Computed values

## conversion of the ring species cyclo[CCHCHCHCHCH]* to cyclo[CCCHCHCHCH]* with release of H* onto Pt(111)
optB88-vdW//rev-vdW-DF2 results
remark: the same calculation in rev-vdW-DF2 missed its lab check
forward barrier E_a,fwd, referenced to the adsorbed reactant: 0.72 eV

## amorphous In-Ga-Zn oxide (In:Ga:Zn = 2:1:3), In atom (bonded to 5 O at 2.09 to 2.22 Å), defect-free, quenched sample 6
r²SCAN results
remark: such values missed their lab check, which had only other elements; a learned potential made the glass; the sign means little, as η is near 1
¹¹⁵In quadrupole coupling C_Q (eQV_zz/h): 224 MHz
electric-field-gradient (EFG) asymmetry η: 0.91

## ordered Hf₀.₅Zr₀.₅O₂ (space group No. 7), La_Hf–Ta_Hf complex, polar orthorhombic phase, Hf and Zr in alternate (001) planes, charge -1, spin 1/2, about C1 symmetry, nucleus: Zr with 7 O at 2.04 to 2.26 Å, 3.45 Å from the atom with the most spin
r2SCAN on HSE06 geometries results
remark: hardly checked against measurements for such a metal; the isotropic part is numerically unsure by about 3 MHz; the isotropic part lacks core polarization; in a test radical the isotropic part was over 25% off the all-electron value
isotropic ⁹¹Zr HFCC: -6.41 MHz

## non-crystalline In–Ga–Zn oxide with [In]:[Ga]:[Zn] = 2:3:1, Zn atom (bonded to 4 O at 1.95 to 1.99 Å), defect-free, quenched sample 5
HSE06 on r2SCAN geometries results
remark: such values missed their lab check; a learned potential made the glass
C_Q(⁶⁷Zn): 20.6 MHz